We ran r2SCAN on CsK4ReO6 (No. 12) and found that its electrons per atom (filled shells, Cs 5p) is 5.9, its band centre from the valence band top (filled shells, Cs 5p) is -7.73 eV, its electrons per atom (filled shells, K 3p) is 6.0, its band centre from the valence band top (filled shells, K 3p) is -12.47 eV, its electrons per atom (filled shells, Re 5d) is 3.8 and its band centre from the valence band top (filled shells, Re 5d) is -4.21 eV.